## SrSn$_{2}$S$_{3}$ (I4/mmm)
r2SCAN results
formation energy: -1.08 eV per atom

## ScAu$_{4}$ (I4/m)
r2SCAN results
volume: 17.7 Å³ per atom

## SnGeC (F222)
HSE06 results
density of states within about 0.4 eV of the Fermi level: 0.275 states/eV per atom

## WTi$_{3}$Si$_{4}$ (Pmm2)
PBEsol results
elastic Debye temperature: 436.1 K